First-principles data

* La3CrAl3Ge2 in P31m, neutral Ge vacancy, 27-atom cell, from the pure elements: HSE06 (remark: doubtful: it includes the strain energy of another functional's geometry) E_f 2.29 eV
* BiLa₃O in R3̄m, B incorporated on the O sublattice, 1/7 substitution: SevenNet-l3i5 (machine-learned potential) energy of substitution 4.52 eV
* Al₂In₂ScN₅ in Cm, neutral Al monovacancy (site 2 of 2), 30-atom simulation cell: PBEsol net spin magnetic moment per cell 0.923 Bohr magnetons, highest spin magnetic moment among all atomic sites 0.277 Bohr magnetons
* CuZr₆Te₂ in P6̄2m, (101̄0) surface, 13.1-Å-thick slab: HSE06 computed bandgap 0.00 eV
* CrTi₂CN₂ in Immm, (001) surface, 13.3-Å-thick slab: optB88-vdW density of states N(E) averaged over approximately E_F ± 0.2 eV 0.503 states/eV per atom, spin polarization P close to the Fermi level 24.01 %, highest spin magnetic moment among all atomic sites 2.017 Bohr magnetons
* CuPtBa in P6̄m2, neutral Cu monovacancy, 24-atom supercell, elemental reference states: PBEsol E_f 0.51 eV
* NiZn₂Li₃Na₃O₆ in P31m: r2SCAN density of states N(E) averaged over approximately E_F ± 0.4 eV 0.185 states/eV per atom, spin polarization P close to the Fermi level -99.99 %, highest spin magnetic moment among all atomic sites 1.555 Bohr magnetons, ΔE_mix vs. P3m1 NaLiZnO₂ and P3m1 NaLiNiO₂ 27.12 meV atom⁻¹
* AuHfN in I4/mmm: MACE-MPA-0 (machine-learned potential) modulus of rigidity (Hill average) 50.97 GPa, E_VRH 136.7 GPa, second-order elastic constant C11 227.8 GPa, second-order elastic constant C12 185.4 GPa, second-order elastic constant C13 96.27 GPa, second-order elastic constant C33 155.5 GPa
* LaTaSi3 in P63/mmc, (11-20) surface, 9.3 Å film: HSEsol+SOC electron work function 4.39 eV
* NiAu5Cu6 in Cmmm, (010) surface, 11.7 Å film: PBEsol surface formation energy 1.41 J m⁻²
* Ni₆PtGe in P6̄m2, neutral N interstitial defect, 24-atom simulation cell: HSE06 density of states N(E) averaged over approximately E_F ± 0.4 eV 0.310 states/eV per atom, spin polarization P close to the Fermi level -15.06 %, net spin magnetic moment per cell 10.86 Bohr magnetons, highest spin magnetic moment among all atomic sites 0.883 Bohr magnetons
* Ga₄AuAgCu₂O₈ in C2/m: HSE06 formation energy from the elements -1.33 eV atom⁻¹
* Ba5Sr5Mg2 in C2/m, Na substituting for Sr (13-fold site), 1 in 15: r2SCAN density of states N(E) averaged over approximately E_F ± 0.4 eV 1.310 states/eV per atom
* Zn₃La₄Si₅ in P6̄m2, Ag incorporated on the Zn sublattice (site 1 of 2), 1/9 substitution: r2SCAN+SOC (remark: doubtful: it includes the strain energy of another functional's geometry) energy of substitution 0.45 eV
* Au₂YLaGe₂ in Imm2: r2SCAN average distance between Y and its 12 nearest neighbours 3.236 Å
* InPd₂La₃Mg₃ in P6̄2m: SevenNet-l3i5 (machine-learned potential) second-order elastic constant C44 15.82 GPa, Poisson's ratio (Voigt–Reuss–Hill average) 0.391, longitudinal wave velocity of the polycrystalline aggregate 3.481 km/s, transverse sound velocity v_t of the polycrystalline aggregate 1.473 km/s, θ_D from elastic constants 168.2 K